Q: What does MACE-MPA-0 (machine-learned potential) give for LiAuSb (P4/nmm) (-2% biaxial strain in the (100) plane)?
A: The energy relative to the unstrained cell is 4.049 meV/atom and the mean in-plane stress, positive in tension is -1.465 GPa.

Task: estimate the DFT (PBE) result for Cu₄CdMgSi₂Se₈ (Pm, monoclinic) (+1% isotropic strain within the (001) plane).
Answer: hole mass (harmonic mean over directions) 0.340 m_e